{"formula": "Sr2Ir4SnSb3", "sg": "P-4m2", "case": "neutral Sb vacancy (4-fold site), 30-atom cell", "xc": "r²SCAN-L", "DOS within ~0.4 eV of EF [states/eV per atom]": 0.629}
{"formula": "La2Ir2Cu", "sg": "C2/m", "case": "neutral Cu monovacancy, 30-atom cell", "xc": "HSE06", "DOS within ~0.4 eV of EF [states/eV per atom]": 0.450}
{"formula": "Ti6Ru7Al16", "sg": "Fm-3m", "xc": "PBEsol", "DOS within ~0.4 eV of EF [states/eV per atom]": 0.758}
{"formula": "Zr4GeSi", "sg": "P4/mcc", "xc": "r²SCAN", "DOS within ~0.4 eV of EF [states/eV per atom]": 0.498}
{"formula": "HfSi2", "sg": "C2/c", "case": "Ga substituting for Si (next to 4 Hf and 4 Si), 1 in 20", "xc": "PBEsol", "DOS within ~0.4 eV of EF [states/eV per atom]": 0.223}
{"formula": "Ta5CN4", "sg": "P-6m2", "case": "W substituting for Ta (site 3 of 3), 5% W", "xc": "PBEsol", "DOS within ~0.4 eV of EF [states/eV per atom]": 0.227}
{"formula": "Ti4AlC2S", "sg": "P-6m2", "case": "neutral Al vacancy, 32-atom cell", "xc": "HSE06", "DOS within ~0.4 eV of EF [states/eV per atom]": 0.313}
{"formula": "Sr2Pt3AgAl4", "sg": "P-4m2", "case": "neutral Sr monovacancy, 30-atom cell", "xc": "HSE06", "DOS within ~0.4 eV of EF [states/eV per atom]": 0.407}